Simulation summary

compound  symmetry  theory  states at the Fermi level [per eV per atom]
La₂Au₃Al₄Sb  P-4m2  DFT (r2SCAN)  0.37
Ni12GaSi3  P4/mmm  DFT (r2SCAN)  0.56
Hf2Co3Si4  Pbcn  DFT (r2SCAN)  0.50
BaRhPtBi₂  P2₁/m  r2SCAN+rVV10  0.56
Rh10As4P  R-3m  DFT (r2SCAN)  0.34
Cu4Au4Zn  I4/mmm  DFT (r2SCAN)  0.28
CuP₂  C2/c  DFT (r2SCAN)  0.36
In6SnBi  P4/mmm  DFT (r2SCAN)  0.44
Y₃RuPd₂  P4/mmm  DFT (r2SCAN)  0.44
NiSiAsP₂  Cm  DFT (r2SCAN)  0.28
HfPdSn  P6₃mc  DFT (r2SCAN)  0.19
YGeSi  Cmcm  DFT (r2SCAN)  0.41